Simulation summary

According to PET-MAD-S 1.6 (machine-learned potential), Hf3Sr3Sb2P4 in P-1 has a bulk modulus B0 of 69 GPa.
At the HSE06 level, ordered Cs0.5K0.5H in R3m shows a bulk modulus B0 of 12 GPa.
According to MACE-MPA-0 (machine-learned potential), In8AgCuAu2 in I4/mmm has a bulk modulus B0 of 51 GPa.
At the PBEsol level, cotunnite-type PbBr2 in Pnma (under 4 GPa) shows a bulk modulus B0 of 50 GPa.
At the PET-OMAD-S (machine-learned potential) level, AuCaBaAs in F-43m shows a bulk modulus B0 of 46 GPa.
According to HSE06, Sn3AgEu in I4mm has a bulk modulus B0 of 49 GPa.
At the PBEsol level, ZnMgSr2N in P4/mmm shows a bulk modulus B0 of 46 GPa.
According to MACE-MPA-0 (machine-learned potential), RhV7 in Im-3m has a bulk modulus B0 of 201 GPa.